Calculated properties

Q: What does r2SCAN+rVV10 give for CuFeVSe4 (Imma)?
A: The V/N is 19.4 Å³ per atom.

Task: estimate the r2SCAN+U+rVV10 result for Cu2TiO4 (P2/m).
Answer: V/N 10.5 Å³ per atom

Q: What does r2SCAN+U+rVV10 give for VSiF7 (P1)?
A: The V/N is 13.4 Å³ per atom.

Q: What does DFT-r2SCAN give for Fe6Zn (R-3)?
A: The V/N is 11.9 Å³ per atom.